r2SCAN gives the Cᵢ-Sb_Si complex in Si (charge 0, Cs symmetry, local vibrational mode: the 3rd highest of 3, mostly of atoms other than the defect's C) a share of the mode's kinetic energy (on a Si 1.80 Å from the defect's C) of 0.33, a share of the mode's kinetic energy (on a Si 1.77 Å from the defect's C, the higher in share of 2 such) of 0.27 and a share of the mode's kinetic energy (on a Si 1.77 Å from the defect's C, the lower in share of 2 such) of 0.15.
r2SCAN predicts that the Hᵢ-S_O complex in monoclinic HfO₂ (space group P2₁/c) (charge +1, at a 3-fold site of O, C1 symmetry, local vibrational mode: the highest of 2, mainly a stretch of O-H) has a share of the mode's kinetic energy (on the defect's H) of 0.94 and a share of the mode's kinetic energy (on an O 0.97 Å from the defect's H) of 0.06.
r2SCAN predicts that the Zn_Ga-C_O complex in β-Ga₂O₃ (space group C2/m) (charge +3, at a 4-fold site of Ga and a 3-fold site of O, C1 symmetry, local vibrational mode: the 3rd highest of 3, mostly of atoms other than the defect's C) has a share of the mode's kinetic energy (on an O 1.31 Å from the defect's C) of 0.40, a share of the mode's kinetic energy (on an O 1.29 Å from the defect's C) of 0.31 and a share of the mode's kinetic energy (on an O 1.27 Å from the defect's C) of 0.28.
r2SCAN predicts that interstitial C next to interstitial H in 4H-SiC (space group P63mc) (4H polytype, charge +1, Cs symmetry, local vibrational mode: the 2nd highest of 6, mainly a stretch of C-C) has a share of the mode's kinetic energy (on a C 1.34 Å from the defect's C) of 0.54, a share of the mode's kinetic energy (on the defect's C) of 0.38, a share of the mode's kinetic energy (on the defect's H) of 0.07 and an angle of the motion from the c axis (for the defect's C) of 76 degrees.